Na₂CoAuH₆ (P-3m1) was studied in HSE06, where its calculated energy band gap equals 2.02 eV. Within HSE06, La₂TaVN₅ (P2₁) is found to have a calculated energy band gap of 0.15 eV. Within HSE06, Ag₂SbTeSe₂ (Cmc2₁) is found to have a calculated energy band gap of 0.00 eV. La₄Ir₂I₃ (P-3m1) was studied in r2SCAN+rVV10, where its calculated energy band gap equals 0.00 eV.